DFT (LDA) run on Pd3 V1 (space group Pm-3m) finished: electronic density of states near the Fermi level (within about 0.4 eV) = 1.047 states/eV per atom, spin polarization around the Fermi energy = 73.29 %, maximum spin magnetic moment on a single atom = 1.395 Bohr magnetons
DFT-PBEsol run on Pt2CoPdNi4Si4 (space group I4mm) finished: electronic density of states near the Fermi level (within about 0.4 eV) = 0.381 states/eV per atom, G_Hill = 72.68 GPa, Hill-averaged Young's modulus = 197.0 GPa, highest phonon frequency at q = 0 for the cell used in the calculation = 463.7 1/cm, mixing energy relative to PtPdNi2Si2 and PtCoNi2Si2 in the P4mm structure = -1.932 meV per atom, VRH Poisson's ratio = 0.355
r2SCAN+SOC run on Ir1 Ta3 Zr2 (space group P6_3/mmc), neutral Ta antisite on the Ir site, 36 atoms/cell (remark: doubtful: the average over energy may be far from the value at the Fermi level itself, and can even change the other way) finished: electronic density of states near the Fermi level (within about 0.4 eV) = 0.721 states/eV per atom
HSEsol run on Rh8Al7Sb (space group I4/mmm), close pair finished: electronic density of states near the Fermi level (within about 0.4 eV) = 0.246 states/eV per atom
DFT-PBEsol run on rocksalt InTe, In-site Gd, 1-in-16 replacement finished: electronic density of states near the Fermi level (within about 0.4 eV) = 0.550 states/eV per atom, spin polarization around the Fermi energy = -20.21 %, total magnetization of the cell = 7.072 Bohr magnetons, maximum spin magnetic moment on a single atom = 6.928 Bohr magnetons
DFT-PBEsol run on L12 VPt3 finished: electronic density of states near the Fermi level (within about 0.4 eV) = 1.026 states/eV per atom, spin polarization around the Fermi energy = 65.02 %, maximum spin magnetic moment on a single atom = 1.415 Bohr magnetons; vs measured: VPt3 (phase not stated): ordered moment 1 μB (for V, 1.7 K, atomically ordered)
AM05 run on C1 Nb2 (space group P-3m1) finished: electronic density of states near the Fermi level (within about 0.4 eV) = 0.513 states/eV per atom
MS-PBEl run on In1 Pd6 Sb1 (space group I4/mmm) finished: electronic density of states near the Fermi level (within about 0.4 eV) = 0.512 states/eV per atom